AuGaAl, (110)-cut slab, about 11 Å thick, with Sn for the outermost Al by DFT (PBEsol) => average DOS within approximately ±0.2 eV of the Fermi level 0.358 states/eV per atom
KWO3 (No. 221) by r2SCAN meta-GGA => average DOS within approximately ±0.4 eV of the Fermi level 0.199 states/eV per atom
hexagonal sodium bismuthide(0001) (No. 194), 11.2 Å film by r2SCAN meta-GGA => surface formation energy 0.37 J/m2
MgZn4S5 (No. 160), P substitutional on S (site 2 of 5), 6.67% P by r2SCAN meta-GGA => cell parameter a 3.856 Å, length of lattice vector c 47.62 Å, average distance from the dopant site to its 4 nearest neighbors 2.445 Å, relative change in mean atomic volume 0.603 %